First-principles data

LDA predicts that cubic Mg2C (Fm-3m, cubic) has a theoretical band gap of 0.76 eV.

LDA gives hexagonal GaAlNp (P6/mmm, hexagonal) (2/2 superlattice) a density of states within about 0.4 eV of the Fermi level of 1.776 states/eV per atom, a spin polarisation near the Fermi level of 28.37 % and a largest spin moment on one atom of 3.446 μB.

optB88-vdW predicts that cubic ZnSc3N (Pm-3m, cubic) has a density of states within about 0.4 eV of the Fermi level of 0.884 states/eV per atom.

PET-MAD-S 1.6 (machine-learned potential) predicts that φ-In2Ag has a formation energy of -0.04 eV per atom.

HSE06 predicts that ReAuGa2 (Pmma) has a theoretical band gap of 0.00 eV.

r2SCAN gives orthorhombic InZrHfMg (Pmma, orthorhombic) (1/1 superlattice) a volume of 21.5 Å³ per atom.

PET-OMat-S (machine-learned potential) gives orthorhombic YMg2SiGe (Cmme, orthorhombic) (2/2 superlattice) a volume of 20.8 Å³ per atom.

r2SCAN gives Ir2GaSn (P-6m2) a density of states within about 0.4 eV of the Fermi level of 0.423 states/eV per atom.